## amorphous InGaZnO4 (cooled at 270 K/ps), In atom (bonded to 5 O and 1 H; to 6 O without the defect; 2.05 Å from the defect) at an O vacancy holding two H (charge +2; as one H on metal and a hydroxyl; the missing O was bonded to 1 In, 1 Ga and 2 Zn; nearest metals Ga at 1.8 Å, In at 2.1 Å, Zn at 2.4 Å, Zn at 2.5 Å and In at 3.5 Å)
LAK on r2SCAN geometries results
remark: such values missed their lab check, which had only other elements; a learned potential made the glass
quadrupole coupling C_Q of ¹¹⁵In: -79 MHz